Computed values

With WC, we obtain for a (010) slab of Pb₅SSe₂Te₂ (space group Immm) (9.3 Å slab) a calculated band gap of 0.62 eV.
With r²SCAN+SOC, we obtain for the (101) surface of RhAuIn4 (space group P4/mmm) (11.1 Å film) a calculated band gap of 0.00 eV.
With DFT-r2SCAN, we obtain for AgW₃ (space group Immm) a calculated band gap of 0.00 eV.
With DFT-HSE06, we obtain for a (101) slab of IrLaSbO (space group P4/nmm) (7.6 Å slab) a calculated band gap of 0.00 eV.
Calculations on a (112̄0) slab of AlGa₄P₃As₂ (space group R3m) (5.9 Å slab) with DFT (LDA) yield a calculated band gap of 0.36 eV.
With DFT-HSE06, we obtain for W₃V (space group Fm3̄m) a calculated band gap of 0.00 eV.
Calculations on a (100) slab of MnMgGe (space group P4/nmm) (9.6 Å slab) with DFT-PBEsol yield a calculated band gap of 0.00 eV.
Calculations on a (001) slab of HgTl₂SiTe₄ (space group I4̄2m) (17.5 Å slab) with HISS yield a calculated band gap of 0.00 eV.
Calculations on InCuAu (space group I4/mmm) with DFT-PBEsol yield a calculated band gap of 0.00 eV.
With LDA+SOC, we obtain for a (100) slab of AlGa₃Ca (space group I4mm) (13.0 Å slab) a calculated band gap of 0.00 eV.
With MS-PBEl, we obtain for TiVB2 (space group Pm) a calculated band gap of 0.00 eV.
Calculations on the (11-20) surface of Ti3VC2P2 (space group P3m1) (4.7 Å film) with WC yield a calculated band gap of 0.00 eV.
Calculations on the (11-20) surface of ScO (space group R-3m) (4.9 Å film) with r²SCAN+D3(BJ)-ATM yield a calculated band gap of 0.00 eV.
Calculations on a (001) slab of Al₈Co₂Fe (space group Immm) (5.3 Å slab) with DFT-r2SCAN (remark: not the ground state; doubtful) yield a calculated band gap of 0.00 eV.
With BEEF-vdW, we obtain for a (100) slab of PdYBC (space group P4/nmm) (9.3 Å slab) a calculated band gap of 0.00 eV.
With DFT (LDA), we obtain for Ca₂NF (space group Fd3̄m) a calculated band gap of 1.74 eV.
With DFT (LDA), we obtain for the (10-10) surface of Ru2Ir2CuAl3 (space group R-3m) (6.1 Å film) a calculated band gap of 0.00 eV.
Calculations on a (100) slab of ordered BaSe₀.₅Te₀.₅ (space group Pmmn) (11.9 Å slab) with DFT-HSE06 yield a calculated band gap of 2.16 eV.
With DFT-PBEsol, we obtain for the (11-20) surface of AuSn2Sb (space group R-3m) (8.4 Å film) a calculated band gap of 0.00 eV.
Calculations on the (11-20) surface of LaCu2InO4 (space group P-3m1) (5.4 Å film) with r²SCAN+rVV10 yield a calculated band gap of 0.70 eV.
With DFT-HSE06, we obtain for a (100) slab of GaPd₇As₂ (space group I4/mmm) (5.9 Å slab) a calculated band gap of 0.00 eV.
Calculations on a (0001) slab of Al₄Ir₂Mn (space group R3̄m) (13.4 Å slab) with PBEsol+DMFT yield a calculated band gap of 0.00 eV.
With DFT-HSE06, we obtain for Pd₂NbZr₃ (space group P4/mmm) a calculated band gap of 0.00 eV.
Calculations on the (110) surface of Cs3Te2Se2 (space group P-1) (13.1 Å film) with OFR2 yield a calculated band gap of 0.00 eV.
With HISS, we obtain for Sc2Se2Te (space group Immm) a calculated band gap of 1.90 eV.
With DFT-r2SCAN, we obtain for a (100) slab of Ga₅NAs₄ (space group Imm2) (7.7 Å slab) a calculated band gap of 1.61 eV.
With DFT-HSE06, we obtain for a (100) slab of Sn₂La₄O (space group I4/mmm) (7.2 Å slab) a calculated band gap of 0.00 eV.
Calculations on a (101) slab of Zn₂Pd₃Ti (space group P4/mmm) (11.0 Å slab) with PBEsol+DMFT yield a calculated band gap of 0.00 eV.
Calculations on ordered InTe₀.₇₅S₀.₂₅ (space group Fmm2) with DFT-r2SCAN yield a calculated band gap of 0.22 eV.
With HSEsol, we obtain for a (110) slab of Rh₂ZrSc (space group Fm3̄m) (11.4 Å slab) a calculated band gap of 0.00 eV.
Calculations on a (100) slab of Sn₂AgMgSr (space group I4̄m2) (9.2 Å slab) with DFT-HSE06 yield a calculated band gap of 0.00 eV.
With DFT-HSE06, we obtain for IrRuS₄ (space group P2₁/c) a calculated band gap of 0.00 eV.